Calculated properties

When scandium-site tantalum (TaSc) in ScAl7N8 [Cm] (alloy with ordered site occupancies) is calculated with DFT-r2SCAN, the closest tantalum–nitrogen distance, charge state 0 is 2.04 angstrom, the tantalum displacement from the lattice site in the 0 charge state is 0.26 angstrom, the closest tantalum–nitrogen distance, charge state -1 is 1.94 angstrom and the tantalum displacement from the lattice site in the -1 charge state is 0.30 angstrom.

We ran LAK on r2SCAN geometries on an O atom (of a hydroxyl; neighbours Zn at 2.09 Å (which has 4 O), In at 2.28 Å (6 O), In at 2.52 Å (6 O); H at 0.977 Å; 0.98 Å from the defect) at interstitial H (charge +1; as a hydroxyl; nearest metals Zn at 2.4 Å, Zn at 2.6 Å, In at 2.7 Å, Ga at 3.0 Å and In at 3.0 Å) in a-InGaZnO4 obtained at a quenching rate of 270 K ps⁻¹ (remark: such values missed their lab check; a learned potential made the glass; includes a lasting rearrangement of the glass; the sign means little, as η is near 1) and found that its ¹⁷O quadrupolar coupling constant C_Q is -5.20 MHz and its asymmetry parameter of the nuclear quadrupole interaction is 0.80.